In-Ga-O in the amorphous phase (In:Ga at. ratio 2:1), O atom (bonded to 3 In at 2.06 to 2.10 Å), defect-free, quenched sample 6
functional: LAK on r2SCAN geometries
remark: such values missed their lab check; a learned potential made the glass
¹⁷O QCC (C_Q): 4.67 MHz